1. free-standing ZrO2 slab (parent phase: polar orthorhombic Pca21, orientation: (001), cation layers: 6), c-axis polar slab, 1×2 periodicity, 2 × (OH⁻ on the positive, H⁺ on the negative face), 1 La_Zr plus 1 H_i per 53 Å² cell, dopants in the top cation layer of the P+ surface: LDA on r2SCAN+rVV10 geometries (remark: the same calculation in r2SCAN+rVV10 missed its lab check; includes a rearrangement of a face with the dopants in the middle) segregation energy relative to the film center (negative if favorable) -1.162 eV per La
2. a free-standing (100) film of 6 cation layers cut from polar orthorhombic (Pca21) Hf0.5Zr0.5O2, polar axis c, Hf and Zr in alternate planes, 1×2 cell, bare, doped with 1 La for Hf and 1 F for O per 51 Å² cell, dopants in the second cation layer at the face with the lower vacuum level before doping: r2SCAN on r2SCAN+rVV10 geometries (remark: the same calculation in r2SCAN+rVV10 missed its lab check) segregation energy relative to the film center (negative if favorable) -0.437 eV per La